DFT results

- K2Au2ZrTe4 [P2], C222 order with 50% unlike pairs: HSE06 (remark: doubtful: it includes the strain energy of another functional's geometry) relative energy taking the C222 atomic ordering with 100% unlike-species pairs as zero 124.4 meV/atom
- tetragonal Ta2WFe [P4/mmm, no. 123], ferromagnetically ordered: PBEsol cell volume per atom 15.3 Å3/atom
- trigonal Ni2Ag4Cu3Sn3 [P3m1, no. 156]: LAK density of states N(E) averaged over approximately EF ± 0.4 eV 0.354 states/eV per atom
- hexagonal SnSSe [P6_3mc, no. 186], (0001) biaxial strain, ε∥ = +3%, ε⊥ = 0: PET-OMat-S+D3(BJ) (machine-learned potential) E_strained − E_unstrained 18.65 meV/atom, mean in-plane stress (negative in compression) 3.752 GPa
- monoclinic PbS3 [P2_1/m, no. 11], P = 6 GPa: r2SCAN+rVV10 calculated VBM–CBM gap 0.00 eV
- rhombohedral InSbSeTe2 [R3m, no. 160]: TPSS median optical transition energy 2.174 eV
- cubic Ta7Co [Pm-3, no. 200]: PBEsol VRH Poisson's ratio 0.337, polycrystalline longitudinal sound velocity 4.439 km/s, isotropic aggregate VS 2.201 km/s, Debye temperature (elastic) 286.2 K
- orthorhombic MnFe2Pb3 [Cmmm, no. 65]: TM magnetization M 1.46 μB/atom